Computed values

Rb3CoH6 in Fm-3m, cubic by DFT-r2SCAN (remark: without LO-TO splitting) -> top optical phonon 1808 cm⁻¹